- amorphous In-Zn oxide (In:Zn = 1:1), O atom (bonded to 2 In and 2 Zn; 3.40 Å from the defect) at an O vacancy (charge 0; the missing O was bonded to 1 In and 3 Zn; nearest metals In at 1.5 Å, Zn at 1.9 Å, Zn at 2.2 Å, Zn at 2.9 Å and Zn at 3.3 Å): HSE06 on r²SCAN geometries (remark: such values missed their lab check; a learned potential made the glass) ¹⁷O quadrupolar coupling constant C_Q 2.34 MHz
- clean Co(0001) surface after uptake of 19.0 Cl atoms/nm², reaction 1/2 Cl2(g) → Cl(surface), surface area of 0.63 nm² per cell: RPBE//r²SCAN+rVV10 (remark: r2SCAN+rVV10 missed its lab check; a lower structure may exist; a rebuilt layer, which a real surface needn't reach; its electronic state is in doubt) mean ΔE_rxn from zero up to this coverage -0.98 eV, interval-averaged reaction energy (coverage from 14.3/nm² to the current coverage) -0.68 eV
- the reaction CH3CH2CH* → CH3CH2C* + H* on Al-terminated D023-ZrAl3(110): r²SCAN+rVV10//rev-vdW-DF2 (remark: the same calculation in rev-vdW-DF2 missed its lab check) barrier height from the adsorbed reactant to the transition state 1.22 eV
- CO2(ads) → CO(ads) + O(ads) on Si-terminated Mo3Si(110) at an O precoverage of 17.0 nm⁻², in-plane cell area 1.35 nm²: optB88-vdW//rev-vdW-DF2 (remark: the same calculation in rev-vdW-DF2 missed its lab check on clean surfaces' barriers; the layer has a lower arrangement that the search missed; the surface itself rearranges; counts from the reactant's rearranged layer; the top may be too high, as its layer is in a higher form than the reactant's; the search may have missed a lower arrangement of the layer; may include a further rebuilding of the surface; it binds differently on the clean surface) ΔE_TS relative to the clean surface (gas-phase reference for both) 1.41 eV
- N occupying the oxygen site in underdense a-InGaZnO4 (ρ = 4.75 g cm⁻³), O site originally coordinated by Ga (1.84 Å) and two In (2.04 and 2.11 Å): HISS (remark: a learned potential made the glass; not checked against measurements, and a related check on crystals missed; one site in one model) transition level (+1/−1) below E_c 0.81 eV, transition level (+1/−1) above E_v 2.56 eV
- a 5-layer stack of BN in Ab Ca Bc Cb Ba stacking, sites lettered from the bottom, anions in capitals: optB86b-vdW (remark: not checked against measurements; this method probably binds layers somewhat too strongly) interlayer binding energy per van der Waals gap 25.50 meV Å⁻²
- In-Ga-Zn oxide (amorphous, 10:1:1 metal atomic ratio), O atom (bonded to 2 In and 1 Ga; 2.51 Å from the defect) at interstitial H (charge -1; as H on metal; nearest metals In at 1.8 Å, In at 2.6 Å, In at 2.9 Å, In at 3.0 Å and In at 3.1 Å): DFT (r2SCAN) (remark: not checked against measurements; a learned potential made the glass; the structure isn't a minimum in HSE06; usually not the lowest form at this charge; without the cell's charged background, about 0.2 eV higher per unit of positive charge; with the core hole its sign may differ) initial-state O 1s core-level binding energy shift relative to the O average in the defect-free film -0.43 eV, change in the atom's initial-state O 1s binding energy on introducing the defect 0.00 eV
- In-Ga-Zn oxide (amorphous, 2:1:3 metal atomic ratio), 90 O atoms, no defects, quench #7: DFT (r2SCAN) (remark: not checked against measurements; a learned potential made the glass) initial-state O 1s core-level shift (CLS) averaged over the 12 sites bonded to 1 In, 1 Ga and 1 Zn and referenced to the mean binding energy of all O sites -0.12 eV, initial-state O 1s core-level shift (CLS) averaged over the 6 sites bonded to 1 In, 1 Ga and 2 Zn and referenced to the mean binding energy of all O sites 0.51 eV, average initial-state O 1s binding energy shift of the 3 atoms bonded to 1 In and 2 Zn, relative to the average over all O atoms -0.60 eV, average initial-state O 1s binding energy shift of the 8 atoms bonded to 1 In and 3 Zn, relative to the average over all O atoms 0.04 eV, average initial-state O 1s binding energy shift of the 5 atoms coordinated by 4 Zn, relative to the average over all O atoms 0.07 eV
- GaAs (gallium(III) arsenide), O-Ga pair (O_As–Ga_As), lowest-energy configuration for each charge state: hybrid DFT (HSE06) relaxation volume ΔV_rel of the -1 charge state, Fermi energy at the valence band edge -10.8 Å³, relaxation volume for q = -1, E_F at the CBM -29.7 Å³, biaxial strain coefficient of the defect formation energy ((001) plane, tensile positive), lowest value over all orientations, charge state -1, Fermi energy at the valence-band edge 41 meV/%, max. slope of formation energy vs. (001) biaxial tensile strain across orientational variants of the defect, q = -1, E_F = VBM 87 meV/%, strain derivative of the defect formation energy for uniaxial stress along [110] (tensile strain positive), charge state -1, E_F at the VBM, minimum over defect orientations -19 meV/%, maximum strain derivative of the defect formation energy over orientations, uniaxial tension along [110], charge state -1, Fermi level at the VBM 62 meV/%
- gas-phase dissociative electron attachment e⁻ + TeCl(NHtBu) → TeCl⁻ + NHtBu: CCSD(T)//ωB97X-D3(BJ) (remark: not checked against measurements) thermochemical threshold at 0 K -0.03 eV
- clean Ir(111) surface, band of the antisymmetric C-H stretch of CH3 bonded to Al (2 modes per cell) at the reacting site before the step Cl* + AlMe2* → AlMe2Cl (earlier: AlMe2Cl monomer dissociates at its bond to Cl), in-plane cell area of 1.0 nm²: rev-vdW-DF2 (remark: not checked against measurements) IR band intensity per simulation cell (electric field along the surface normal) 0.3 km/mol
- amorphous Ga-Zn-O with Ga:Zn = 1:1, O atom (neighbours Ga at 1.87 Å (which has 4 O), Zn at 1.90 Å (3 O), Zn at 1.97 Å (4 O), Zn at 2.15 Å (4 O); 2.75 Å from the defect) at an O vacancy (charge +2; the missing O was bonded to 4 Zn; nearest metals Zn at 2.3 Å, Zn at 2.5 Å, Zn at 2.7 Å, Zn at 2.7 Å and Ga at 3.3 Å): DFT (r2SCAN) (remark: such values missed their lab check; a learned potential made the glass) ¹⁷O quadrupolar coupling constant C_Q 1.31 MHz, asymmetry parameter of the nuclear quadrupole interaction 0.04
- bare siloxane-terminated α-quartz SiO2(0001), reaction WF6 → WF5* + F* (dissociative adsorption), in-plane supercell area of 1.44 nm²: transition-state theory on HSE06-D3(BJ)//r²SCAN+rVV10 with a ωB97M-V cluster correction (remark: r2SCAN+rVV10 missed its lab check on barriers; may be largely strain) log10 of the first-order rate constant in s⁻¹ for barrier crossing from the adsorbed state at 300 °C -11.7, log10 of the first-order rate constant in s⁻¹ for barrier crossing from the adsorbed state at 400 °C -8.3
- reaction C2H2* → 2 CH* on Si/Ti-terminated C54-TiSi2(131) (axes a < b < c): rev-vdW-DF2 C–C separation in the transition state of the bond undergoing scission 2.20 angstrom, transition-state imaginary-mode wavenumber with immobile slab atoms, sign dropped 310 cm⁻¹, net Bader charge of the adsorbate at the transition state -2.70 e, ZPE correction to the forward barrier -0.12 eV
- bare TiN(100), reaction MgCp2 → Mg(C5H5)* + C5H5* (dissociative adsorption), 1.16 nm² cell: RPBE//r²SCAN+rVV10 (remark: r2SCAN+rVV10 missed its lab check on barriers; a higher saddle may lie on the way; a lower path may exist; a structure isn't fully relaxed; the saddle covers only a later part of the step; the saddle covers only part of the step; the saddle may be that of another motion) E_a,rev 0.29 eV
- amorphous Ti35Al15N50 with one Ti atom replaced by Re, site-averaged: PBEsol on r²SCAN geometries (remark: not checked against measurements; a learned potential made the glass) E_f of the substitutional defect relative to bulk Re and bulk Ti 3.23 eV
- sublimation Mg4(OiPr)4(Me)4(s) → Mg4(OiPr)4(Me)4(g), molecular crystal, space group P2/c, Z = 2 in the primitive cell: rev-vdW-DF2 (remark: this method missed its lab check on differences between like compounds) Δ_subE_ZPE -3.2 kJ mol⁻¹
- CH2CHCHCH2 adsorbed on the Hf/N-terminated HfN(100) surface: rev-vdW-DF2 shortest interfacial C–Hf bond, adsorbate C to surface Hf 2.35 angstrom, r_max(C–C), adsorbate-internal bonds 1.48 angstrom
- Te-site-doped 2H-MoTe2 (P63/mmc) with an atomic ratio Sb/(Te + Sb) of 1% (2.6×10²⁰ cm⁻³), ordered uncharged dopants in a bulk layered crystal, r2SCAN+rVV10-optimized lattice of the undoped material, spin-orbit effects ignored: r²SCAN on r²SCAN+rVV10 geometries (remark: not checked against measurements; the mass is rough, as the band is strongly mixed) Fermi velocity relative to that of the undoped band, corrected for supercell zone folding 0.97
- Ga3AlP4 (space group P-43m), Co on Al's site, an ordered alloy: DFT (r2SCAN) nearest-neighbour Co–P distance, charge state -2 2.25 angstrom, off-center distance of the Co dopant, charge state -2 0.12 angstrom
- gaseous Ga(OMe), name: methoxogallium: binary-encounter-Bethe (BEB) theory on G0W0 levels//ωB97X-D3(BJ) (remark: not checked against measurements) total electron impact ionisation cross-section at 10 eV 0.0780 Å², total electron impact ionisation cross-section at 12 eV 0.614 Å², total electron impact ionisation cross-section at 15 eV 1.51 Å², total electron impact ionisation cross-section at 20 eV 3.26 Å², total electron impact ionisation cross-section at 30 eV 5.64 Å², total electron impact ionisation cross-section at 50 eV 7.75 Å²
- cuprite dicopper oxide, Zn atom occupying a Cu lattice site, q = -1: DFT (r2SCAN) Q_O (Bader, single atom at r = 3.4 Å from the defect centre) -1.10 e, q_Bader(Cu) averaged over 2 atoms 3.5 Å from the defect center 0.54 e, Q_Cu (Bader, single atom at r = 3.8 Å from the defect centre) 0.55 e
- SiH2I adsorbed on the Si-terminated TaSi2(10-12) surface precovered with 11.8 Si atoms/nm², in-plane cell area 1.53 nm²: optB88-vdW//rev-vdW-DF2 (remark: the same calculation in rev-vdW-DF2 missed its lab check on clean surfaces) formation energy relative to SiH4(g), HI(g) and H2(g) -1.77 eV, change in adsorbate binding energy from the clean surface (positive = weakened, negative = strengthened) -0.03 eV
- H3PO4-mediated Si–N bond breaking with H3O⁺ participation in the Si(NH2)2F-N(SiH3)2 cluster model of SiN_x in aqueous media, associative mechanism, 3 additional explicit waters, preformed etchant complex at 1 mol/L: LC-ωPBE-D3(BJ)/SMD//B3LYP-D4 (remark: this method missed its lab check; the change with temperature is unreliable; probably overstates the barrier, as another protonated group would leave first; ωB97M-V's Si-N barriers are far below those from measured etch rates) log₁₀(k_TST/s⁻¹) per bond (80 °C, [preassociated etchant] = 1 M) 8.6, log₁₀(k_TST/s⁻¹) per bond (160 °C, [preassociated etchant] = 1 M) 9.2